DFT results

r2SCAN+rVV10 run on Au single adatom on wurtzite-structure ZnO (10-10), no adsorbates finished: nearest Zn neighbor distance in the transition-state geometry of the most favorable hop = 2.57 Å, height above the topmost atom of the clean surface at the saddle point of the lowest-barrier hop = 1.49 Å, Bader charge at the transition state of the lowest-barrier hop = -0.06 e, absolute Hirshfeld spin moment of the adatom at the saddle point of the easiest hop = 0.50 Bohr magnetons